First-principles data

derived from HSE06, and from the study of a defect (r²SCAN+rVV10, against HSE06's band edges) run on Ag2PbAl2Sn3S8 (space group P21/c), In on Sn's site finished: distance of the dopant's acceptor level from the nearer band edge = 0.80 eV
derived from HSE06, and from the study of a defect (r²SCAN, against HSE06's band edges, with one trapped carrier's self-interaction removed) run on Rb12Zn17SnS24 (space group C2), Li on Zn's site finished: distance of the dopant's acceptor level from the nearer band edge = 1.23 eV
derived from HSE06, and from the study of a defect (r²SCAN+rVV10, against HSE06's band edges, with one trapped carrier's self-interaction removed) run on inverse spinel zinc orthostannate (space group P4122), zinc-site lithium finished: distance of the dopant's acceptor level from the nearer band edge = 0.88 eV
derived from HSE06, and from the study of a defect (r²SCAN, against HSE06's band edges, with one trapped carrier's self-interaction removed) run on triclinic Cu2Nb2O2Rb3Te6Tl (space group P-1), tellurium-site antimony finished: distance of the dopant's acceptor level from the nearer band edge = 0.95 eV